Calculated properties

formula  symmetry  theory  negative of the energy of reaction with solid silicon [eV per Si atom]  weight gain in the first step of silicon uptake [%]
fergusonite LaNbO4  #15  r²SCAN  1.16  12.3
geikielite (MgTiO3)  #148  r²SCAN  0.48  17.1
monoclinic double perovskite Sr2GdTaO6  -  r²SCAN  0.98  6.8
Ba4 O9 Ta2  #176  r²SCAN  1.34  5.9